{"formula": "AsCdGe2MgP3", "sg": "P1", "xc": "SevenNet-l3i5+D3(BJ) (machine-learned potential)", "bulk modulus K [GPa]": 68}
{"formula": "AgAu2Cu2", "sg": "C2/m", "xc": "EAM (force field)", "remark": "doubtful: it relaxed to a cell whose proportions differ from the given one's by over 8%", "bulk modulus K [GPa]": 142}
{"formula": "ScRhPt2", "sg": "P4/mmm", "xc": "PET-OMat-S (machine-learned potential)", "bulk modulus K [GPa]": 194}
{"formula": "Cu2GeSe2Te", "sg": "Imm2", "xc": "PBEsol", "bulk modulus K [GPa]": 67}
{"formula": "Cd2SiSeS3", "sg": "P1", "xc": "PET-OMAD-S (machine-learned potential)", "bulk modulus K [GPa]": 35}
{"formula": "Cd3MgTi8", "sg": "C2/m", "xc": "PBEsol", "bulk modulus K [GPa]": 96}
{"formula": "MoPtCu", "sg": "P-6m2", "xc": "HSE06", "bulk modulus K [GPa]": 256}
{"formula": "ScZrRh2", "sg": "Fm-3m", "xc": "rev-vdW-DF2", "bulk modulus K [GPa]": 161}